## HgInPSe (space group R3m, #160), hole carriers
HSE06+SOC results
Seebeck coefficient at 900 K (doping 1e+18 per cm³): 119 μV/K
Seebeck coefficient at 900 K (doping 1e+19 per cm³): 428 μV/K
Seebeck coefficient at 900 K (doping 1e+20 per cm³): 256 μV/K
Seebeck coefficient at 900 K (doping 1e+21 per cm³): 112 μV/K

## MgHgSe2 (space group Pmn21, #31)
r²SCAN+rVV10 results
field gradient Vzz (Hg): -1.21 ×10²¹ V/m²
field gradient's asymmetry (Hg): 0.73